Formula & Case & Functional & Remark & Ground-state intrinsic atomic orbital charge q_IAO of Al [e] \\
\hline
Al2O3 on Al0.25Ga0.75N(0001) & Al atom (bonded to 3 O at 1.75 to 1.83 Å and 1 Al at 2.54 Å; 1.5 Å from the defect's centre; 3.1 Å into the amorphous Al2O3 from the interface at the N face (000-1) of Al0.25Ga0.75N) at an O vacancy (charge 0; 2.9 Å into the amorphous Al2O3 from the interface at the N face (000-1) of Al0.25Ga0.75N) in a stack & DFT-HSE06 & one small model of the interface; the glass has partly ordered & 0.92 \\
a-Al2O3 on monolayer WSe2 & Al atom (bonded to 5 O at 1.69 to 2.02 Å; 2.4 Å into the amorphous Al2O3 from the interface) in a stack & HSE06 on HSE06+D3(BJ) geometries & one small model of the interface & 1.28 \\
Al-doped HfO2/SiO2 on Si(001) & Al atom (bonded to 4 O at 1.70 to 1.85 Å; 0.6 Å into the amorphous HfO2 from the SiO2/HfO2 interface nearest the channel's upper face) in a stack & DFT-HSE06 & one small model of the interface & 1.31 \\
Al2O3 on GaN(0001) & Al atom (bonded to 3 O at 1.74 to 1.85 Å and 1 Al at 2.65 Å; 1.6 Å from the defect's centre; 4.6 Å into the amorphous Al2O3 from the interface at the Ga face (0001) of GaN) at an O vacancy (charge 0; 4.8 Å into the amorphous Al2O3 from the interface at the Ga face (0001) of GaN) in a stack & DFT-HSE06 & one small model of the interface; the glass has partly ordered & 0.99 \\
amorphous Al2O3 on an amorphous InGaZnO4 substrate & Al atom (bonded to 4 O at 1.72 to 1.77 Å; 5.5 Å into the amorphous Al2O3 from the interface) in a stack & DFT-HSE06 & one small model of the interface & 1.38 \\
Al2O3-covered, indium-terminated InAs(001) & Al atom (bonded to 5 O at 1.79 to 1.91 Å; 5.3 Å into the amorphous Al2O3 from the interface) in a stack & DFT-HSE06 & one small model of the interface & 1.34 \\
SiO2 on the polar faces of Al0.25Ga0.75N & Al atom (bonded to 1 O at 1.75 Å and 3 N at 1.90 to 1.93 Å; 0.8 Å into the Al0.25Ga0.75N from the interface at the metal face (0001) of Al0.25Ga0.75N) in a stack & DFT-HSE06 & one small model of the interface & 1.17 \\
amorphous Al2O3 film on a β-Ga2O3(-201) substrate & Al atom (bonded to 3 O at 1.79 to 1.86 Å and 1 Al at 2.63 Å; 1.6 Å from the defect's centre; 4.7 Å into the amorphous Al2O3 from the interface) at an O vacancy (charge 0; 5.4 Å into the amorphous Al2O3 from the interface) in a stack & DFT-HSE06 & one small model of the interface; the glass has partly ordered & 0.88 \\
Al2O3/Si(001) & Al atom (bonded to 4 O at 1.67 to 1.83 Å; 1.6 Å into the amorphous Al2O3 from the interface) in a stack & DFT-HSE06 & one small model of the interface & 1.36 \\
amorphous Al2O3 on an amorphous InGaZn4O7 substrate & Al atom (bonded to 4 O at 1.81 to 2.05 Å and 1 N at 1.90 Å; bonded to the added N; 2.1 Å into the amorphous Al2O3 from the interface) at an O vacancy with added NH (charge 0; at the interface) in a stack & DFT-HSE06 & one small model of the interface; includes a wider rearrangement of the stack; atoms move off their sites & 1.27 \\
pseudomorphic Al0.25Ga0.75N on GaN(0001) & Al atom (bonded to 3 N at 1.85 Å; 2.1 Å from the defect's centre; 1.2 Å into the Al0.25Ga0.75N from the interface at the N face (000-1) of GaN) at an N vacancy (charge +1; 0.9 Å into the GaN from the interface at the N face (000-1) of GaN) in a stack & DFT-HSE06 & one small model of the interface; the alloy is an ordered stand-in & 1.01 \\
amorphous Al2O3 on an amorphous SiO2 substrate & Al atom (bonded to 3 O at 1.73 to 1.87 Å and 1 Al at 2.58 Å; 1.2 Å from the defect's centre; 3.8 Å into the amorphous Al2O3 from the interface) at an O vacancy (charge 0; 4.4 Å into the amorphous Al2O3 from the interface) in a stack & DFT-HSE06 & one small model of the interface; includes a wider rearrangement of the stack; atoms move off their sites & 0.86 \\
Al2O3-covered, indium-terminated InP(001) & Al atom (bonded to 5 O at 1.86 to 1.96 Å; 4.5 Å into the amorphous Al2O3 from the interface) in a stack & DFT-HSE06 & one small model of the interface & 1.33 \\
amorphous ZrO2 on an amorphous Al2O3 substrate & Al atom (bonded to 3 O at 1.82 to 1.98 Å and 1 Al at 2.77 Å; 1.4 Å from the defect's centre; 2.9 Å into the amorphous Al2O3 from the interface) at an O vacancy (charge 0; 3.1 Å into the amorphous Al2O3 from the interface) in a stack & DFT-HSE06 & one small model of the interface; includes a wider rearrangement of the stack & 0.82 \\
amorphous Al2O3 on an amorphous Si3N4 substrate & Al atom (bonded to 4 O at 1.76 to 1.78 Å; 5.1 Å into the amorphous Al2O3 from the interface) in a stack & DFT-HSE06 & one small model of the interface & 1.34 \\
SnO(001) capped with amorphous Al2O3 & Al atom (bonded to 4 O at 1.70 to 1.86 Å; 1.6 Å into the amorphous Al2O3 from the interface) in a stack & HSE06 on HSE06+D3(BJ) geometries & one small model of the interface & 1.35 \\
amorphous Al2O3 on an amorphous In3GaZn2O8 substrate & Al atom (bonded to 4 O at 1.77 to 1.91 Å and 1 N at 1.99 Å; bonded to the added N; 5.1 Å into the amorphous Al2O3 from the interface) at an O vacancy with added N (charge -1; 5.3 Å into the amorphous Al2O3 from the interface) in a stack & DFT-HSE06 & one small model of the interface & 1.30 \\
Al2O3/4H-SiC(0001) stack & Al atom (bonded to 5 O at 1.81 to 1.94 Å; 5.9 Å into the amorphous Al2O3 from the interface at the C face (000-1) of 4H-SiC) in a stack & DFT-HSE06 & one small model of the interface & 1.34 \\
Al2O3-covered, arsenic-terminated GaAs(001) & Al atom (bonded to 5 O at 1.74 to 2.08 Å; 5.2 Å into the amorphous Al2O3 from the interface) in a stack & DFT-HSE06 & one small model of the interface & 1.35 \\
Al2O3 on the cation-terminated In0.5Ga0.5As(001) surface & Al atom (bonded to 4 O at 1.75 to 1.86 Å; 1.1 Å into the amorphous Al2O3 from the interface) in a stack & DFT-HSE06 & one small model of the interface; the alloy is an ordered stand-in & 1.33 \\
amorphous Al2O3 on amorphous InGa3Zn2O8 & Al atom (bonded to 5 O at 1.80 to 1.97 Å; 0.1 Å into the amorphous Al2O3 from the interface) in a stack & DFT-HSE06 & one small model of the interface & 1.24 \\
amorphous HfO2 on an amorphous Al2O3 substrate & Al atom (bonded to 5 O at 1.81 to 1.98 Å; 5.6 Å into the amorphous Al2O3 from the interface) in a stack & DFT-HSE06 & one small model of the interface & 1.32 \\